Simulation summary

We ran r²SCAN on Mo (bcc) sigma-5 (310)[001] symmetric tilt boundary containing Ni (solute concentration at the boundary of 1 atom/0.78 nm²) (remark: only its sign was checked against measurements) and found that its Rice-Wang change in cleavage work per impurity atom (negative when embrittling), impurity at its minimum-energy site on either cleaved surface is -0.77 eV and its change in work of separation per unit area (solute at its most stable site on either fracture surface) is -0.16 J m-2.
We ran RPBE on P at the Σ5 (001) twist grain boundary in fcc Cu (solute concentration at the boundary of 1 atom/0.64 nm²) (remark: only its sign in r2SCAN was checked against measurements) and found that its Rice-Wang change in cleavage work per impurity atom (negative when embrittling), impurity at its minimum-energy site on either cleaved surface is -0.65 eV.
We ran GGA-PBEsol on F at the Σ5 (001) twist grain boundary in fcc Rh (solute concentration at the boundary of 1 atom/0.72 nm²) (remark: only its sign in r2SCAN was checked against measurements) and found that its Rice-Wang change in cleavage work per impurity atom (negative when embrittling), impurity at its minimum-energy site on either cleaved surface is -2.85 eV.
When phosphorus at the Σ7 (21$\bar{3}$0)[0001] symmetric tilt grain boundary in hcp ruthenium (solute concentration at the boundary of 1 atom/0.61 nm²) is calculated with RPBE (remark: only its sign in r2SCAN was checked against measurements; the host has moments that may be an artifact), the Rice-Wang strengthening energy per solute atom (positive = strengthening, negative = embrittling), solute left at its as-cleaved site is -1.03 eV.
When W segregated to the coincidence interface between Ru(0001) and N-terminated wurtzite AlN(000$\bar{1}$) (interfacial solute density of one atom per 0.76 nm², 4:3 surface cells in coincidence at 30°, AlN side strained by 0.5% and 0.5%) is calculated with r²SCAN (remark: this method missed its lab check; an idealized interface, with no sites tried inside the AlN; includes a transfer of charge that parted faces wouldn't have), the Rice-Wang embrittlement energy per solute atom, signed negative for embrittlers and positive for cohesion enhancers, solute ending up on the AlN fracture surface is -0.87 eV and the change in ideal work of separation per unit area on solute segregation, solute remaining on the AlN surface is -0.18 J m-2.